Calculated properties

1. Ti4C3N in R-3m: DFT-PBE a 3.050 Å, c lattice constant 29.85 Å, density 5.002 g/cm³, nearest-neighbor distance averaged over all atoms 2.139 Å, minimum first-shell coordination distance d_min of Ti 2.123 Å, largest Ti–ligand distance in the first coordination shell 2.182 Å